Calculated properties

RbGaO2 (space group Fd-3m), +1% biaxial strain in the (001) plane by HSE06@PBE => computed band gap 4.2 eV
K2Zn3P2Br2 (space group Ima2) by HSE06@PBE => computed smallest direct gap 3.048 eV
LiLa₂ZnIn₂ (space group P6̄m2, hexagonal) by MACE-MPA-0 (machine-learned potential) => volume 26 Å³/atom
Al3PAs2 (space group P3m1) by DFT-LDA => lowest optical phonon at the zone centre (negative if imaginary) 66.13 cm⁻¹
Cd₅HgS₃Se₃ (space group P3m1, trigonal) by r2SCAN meta-GGA => hole mass (harmonic mean over directions) 0.246 m_e, shear modulus (Hill average) 15.75 GPa, Young's modulus (Hill average) 43.15 GPa, elastic constant C11 81.68 GPa, elastic constant C12 44.34 GPa
Ru₅Ni₂Pt (space group Pm, monoclinic), at 6 GPa by DFT (PBEsol) => density of states within about 0.2 eV of the Fermi level 1.281 states/eV per atom
AlIn₃Sb₂Bi₂ (space group Fmm2, orthorhombic), +2% uniaxial strain along [010] by MACE-MPA-0 (machine-learned potential) => energy relative to the unstrained cell 0.647 meV/atom, uniaxial stress, positive in tension 0.319 GPa
hexagonal-diamond germanium (space group P6₃/mmc, hexagonal), +3.6% biaxial strain in the (0001) plane by DFT (PBEsol) (remark: doubtful) => lowest optical phonon at the zone centre (negative if imaginary) 49.45 cm⁻¹